Task: estimate the r2SCAN+U+rVV10 result for VMoCl4 (P2/c).
Answer: maximum local magnetic moment 2.65 Bohr magnetons, net magnetization 0.00 T and energy gain of the FM state over the most stable alternative spin configuration -46 meV per magnetic atom

Task: estimate the hybrid DFT (HSE06) result for NaZnP (P63/mmc).
Answer: net spin moment 0.00 μ_B/atom

Task: estimate the r2SCAN+U result for Cs2V2HF5 (Amm2).
Answer: atomic volume 16.6 A^3/atom

Task: estimate the GLLB-SC result for CsCuO (I4/mmm).
Answer: calculated offset of the lowest direct bandgap above the fundamental bandgap with the GLLB-SC functional 0.00 eV

Q: What does hybrid DFT (HSE06) give for SrCaBrClF2 (P4mm)?
A: The calculated smallest direct gap is 6.69 eV.

Q: What does r2SCAN+rVV10 give for Cs2CaMgCl6 (Fm-3m)?
A: The net spin moment is 0.00 μ_B/atom.

Q: What does DFT-PBE give for Eu3(PO4)2 (europium(II) phosphate) (R-3m)?
A: The maximum local magnetic moment is 6.78 Bohr magnetons, the net magnetization is 1.43 T and the energy gain of the FM state over the most stable alternative spin configuration is 1.4 meV per magnetic atom.

Q: What does DFT (r2SCAN) give for Hf6P2N (C2/m)?
A: The net spin moment is 0.00 μ_B/atom.

Q: What does DFT (r2SCAN) give for CsK3Sn4 (Cmcm)?
A: The formation energy per atom is -0.32 eV per atom.

Task: estimate the r2SCAN+U result for Sr2VMoO6 (I4/m).
Answer: maximum local magnetic moment 0.97 Bohr magnetons, net magnetization 0.00 T and energy gain of the FM state over the most stable alternative spin configuration -61 meV per magnetic atom

Q: What does DFT-PBE give for LiPdPtAs (P4/nmm)?
A: The density is 10.82 g/cm3, the ΔE vs. competing phases is 80 meV/atom, the atomisation energy per atom is 3.90 eV per atom and the DOS(E_F) is 0.47 per eV per atom.

Task: estimate the DD-RSH-CAM result for Na2Be4CP2 (I4/mmm).
Answer: calculated E_g^dir − E_g (DD-RSH-CAM) 0.00 eV

Task: estimate the r2SCAN+rVV10 result for Ba3Gd2O5Br2 (I4/mmm).
Answer: net spin moment 0.00 μ_B/atom

Task: estimate the DFT (r2SCAN) result for Rb2ZnSiTe4 (C2).
Answer: formation energy per atom -0.75 eV per atom

Task: estimate the DFT-PBE result for TiMo2N3 (P63/mmc).
Answer: density 7.83 g/cm3, ΔE vs. competing phases 143 meV/atom, atomisation energy per atom 6.32 eV per atom and DOS(E_F) 0.48 per eV per atom

Q: What does G₀W₀@r2SCAN give for AgNbCl6 (R-3) (start: r²SCAN)?
A: The min. E_g^dir (G0W0, r2SCAN start) is 2.62 eV and the E_g,dir − E_g (G0W0 on r2SCAN) is 0.00 eV.